{"compound": "Ca3Mg6SbP2As3", "space_group": "P31m, #157", "method": "r2SCANh", "computed E_gap [eV]": 2.1}
{"compound": "Nb2Ru", "space_group": "I4/mmm", "system": "(001) surface, 4.8 Å film", "method": "HSE06", "work function Φ [eV]": 3.6}
{"compound": "ScAl5N6", "space_group": "P31m, #157", "method": "HSE06", "V/N [Å³/atom]": 11}
{"compound": "HfZrN2", "space_group": "Pmmn, #59", "system": "Na_Hf defect, 1 in every 8 substituted", "method": "r2SCAN", "substitutional energy [eV]": 3.0}
{"compound": "SrY3Zn4", "space_group": "P4/mmm", "system": "La substituting for Sr, 1 in 4", "method": "WC", "remark": "doubtful: it includes the strain energy of another functional's geometry", "substitutional energy [eV]": -0.3}
{"compound": "MgPd2", "space_group": "Pnma, #62", "system": "(001) face, 4.1-Å-thick slab", "method": "HSE06", "computed E_gap [eV]": 0.0}
{"compound": "γ′-Ni3Al", "space_group": "Pm-3m", "system": "Mg substituting for Ni, 1 in 24", "method": "r2SCAN", "D(E) averaged from about 0.4 eV below to about 0.4 eV above E_F [states/eV per atom]": 0.617, "spin polarisation near the Fermi level [%]": -43.82, "cell spin magnetic moment [μ_B]": 5.437, "maximum spin magnetic moment on a single atom [μ_B]": 0.399}
{"compound": "YRh2Zn2", "space_group": "P4/mbm, #127", "method": "rev-vdW-DF2", "remark": "doubtful: it includes the strain energy of another functional's geometry", "ΔH_f [eV per atom]": -0.6}
{"compound": "CaIr2B2", "space_group": "Fddd, #70", "method": "vdW-DF-cx", "remark": "doubtful: it includes the strain energy of another functional's geometry", "ΔH_f [eV per atom]": -0.7}
{"compound": "NbSiSb", "space_group": "P4/nmm", "method": "MACE-MPA-0 (machine-learned potential)", "bulk modulus K [GPa]": 171}
{"compound": "Sc2Co3Cu4", "space_group": "Fmmm", "method": "PBEsol", "D(E) averaged from about 0.4 eV below to about 0.4 eV above E_F [states/eV per atom]": 0.707, "spin polarisation near the Fermi level [%]": -29.63, "maximum spin magnetic moment on a single atom [μ_B]": 1.242}
{"compound": "SnTa2Te6", "space_group": "P-1, #2", "method": "rev-vdW-DF2", "V/N [Å³/atom]": 29}